Simulation summary

According to PBEsol, ordered HfGe₀.₅Si₁.₅N₄ (space group Pm) has a CBM effective mass of 0.65 m_0.

According to PBEsol, V_Mo× (site 2 of 4) in ordered Hf₀.₇₅Zr₀.₂₅Mo₂ (space group R3m) (36-site supercell) has an average outward relaxation of the first-neighbor shell around the defect of -0.095 Å and a maximum displacement of a host atom from its unrelaxed position of 0.105 Å.

According to PBEsol, RuPd₂NiGe₂ (space group P4/nmm) has a mean atomic volume of 14.2 Å³ per atom.

At the rev-vdW-DF2 level, a sheet of AgBiPCl (space group R3m) (1 layer) (remark: doubtful: the gap is so narrow that the bands may be inverted) shows a CBM effective mass of 0.19 m_0.